Pu2Br3Cl (C2/m); r2SCAN+U; Pu 6d orbital occupancy per atom: 1.1; centroid of the occupied Pu 6d PDOS (E_VBM = 0): -5.76 eV; Pu 5f orbital occupancy per atom: 6.0; centroid of the occupied Pu 5f PDOS (E_VBM = 0): -0.54 eV; Br 4p orbital occupancy per atom: 5.3; centroid of the occupied Br 4p PDOS (E_VBM = 0): -5.15 eV
ScHfN (P3m1); r2SCAN meta-GGA; Sc 3d orbital occupancy per atom: 1.7; centre of gravity of the occupied Sc 3d states with respect to the Fermi energy: -2.04 eV; Hf 5d orbital occupancy per atom: 2.7; centre of gravity of the occupied Hf 5d states with respect to the Fermi energy: -2.17 eV; N 2p orbital occupancy per atom: 4.1; centre of gravity of the occupied N 2p states with respect to the Fermi energy: -4.80 eV